Within evGW0@r2SCAN, β-acetonitrile (methyl cyanide) (under 1 GPa pressure) is found to have a theoretical band gap of 10.9 eV.